Computed values

NaLiZnS2 (#156), (0001)-plane biaxial strain: +1.5%, cell clamped out of plane / rSCAN / effective mass of electrons 0.23 m_0
PtPd2Cu9 (#123), under uniaxial strain of -1% in the [100] direction / PET-OMat-S (machine-learned potential) / V/N 12.8 Å³/atom
CaMgTl2Al (#119) / optB88-vdW / electronic DOS in a window of about ±0.2 eV centered on the Fermi energy 0.300 states/eV per atom
CsHgSbCl6 (#149) / SCAN / E_form -1.18 eV atom⁻¹
Sr2SnO4 (#70) / r2SCAN meta-GGA / V/N 17.7 Å³/atom
Ca3RuFe2O9 (#123) / r2SCAN meta-GGA (remark: doubtful) / E_form -2.17 eV atom⁻¹
ZrGeO4 (#65) / DFT-LDA / E_form -2.82 eV atom⁻¹
CaCoGe (#129), under 9 GPa pressure / SevenNet-l3i5 (machine-learned potential) / V/N 17.1 Å³/atom
CuSiP2 (#46) / r2SCAN meta-GGA / V/N 17.6 Å³/atom
chalcopyrite AgInSe2 (#122), ε = +2.4% along [001], all other strain components zero / HSE06 hybrid DFT / calculated E_g (direct) 0.970 eV / median optical transition energy E_med 5.343 eV / strain energy 2.992 meV/atom / σ (uniaxial, tension positive) 1.406 GPa [experiment: unstrained AgInSe2 (chalcopyrite, I-42d): band gap 1.24 eV (direct)]
Ag2CdSiS2Se2 (#5), +0.8% (001) biaxial strain / HSE06 hybrid DFT / onset of the high-absorption region (α ≥ 10/μm) 3.398 eV / reflectance (589 nm) 19.71 % / refractive index at a wavelength of 589 nm 2.591 / k (589 nm) 0.114 / refractive index at a wavelength of 193 nm 2.155 / k (193 nm) 1.459
Sc4CSeS2 (#2), -2.4% (001) biaxial strain / r2SCAN meta-GGA / calculated VBM–CBM gap 0.00 eV
HfAgZn2 (Fm-3m) / MACE-MPA-0 (machine-learned potential) / polycrystalline longitudinal sound velocity 4.069 km s⁻¹ / polycrystalline shear wave velocity 2.182 km s⁻¹ / Debye temperature Θ_D from the average sound velocity 283.3 K
Pd5SnPb (P4/mmm), -1% uniaxial strain along [001] / DFT (PBEsol) / electronic DOS in a window of about ±0.2 eV centered on the Fermi energy 0.236 states/eV per atom / strain energy 0.528 meV/atom / σ (uniaxial, tension positive) -0.888 GPa
C18H14N2O2Te2 (P21/c) / rVV10 / calculated VBM–CBM gap 1.54 eV
GaB4As3P2 (#160) / r2SCAN meta-GGA / E_form -0.13 eV atom⁻¹
ScMo2AlIn3 (#8) / r2SCAN-L / electronic DOS in a window of about ±0.4 eV centered on the Fermi energy 0.567 states/eV per atom
Cr5B3 (#140) / TASK / electronic DOS in a window of about ±0.4 eV centered on the Fermi energy 0.734 states/eV per atom
CoV3P4 (#6) / r2SCAN meta-GGA / mean bond length between the Co site and its 6 nearest neighbours 2.328 angstrom
SrHfS3 (#140) / DFT (PBEsol) / lowest optical-branch frequency at the BZ center (negative for an imaginary mode) -54.48 1/cm
TaW3Cu2 (#65) / HSE06 hybrid DFT / electronic DOS in a window of about ±0.2 eV centered on the Fermi energy 0.549 states/eV per atom
cubic Laves phase NpOs2 / DFT-LDA / polycrystalline shear wave velocity 1.369 km s⁻¹ / Debye temperature Θ_D from the average sound velocity 180.8 K
Ti2Fe2Rh2ZnAl (P-4m2) / PET-OMat-S (machine-learned potential) / E_form -0.58 eV atom⁻¹
Ga2Al5P4As3 (#160) / HSE06 hybrid DFT / calculated E_g (direct) 2.592 eV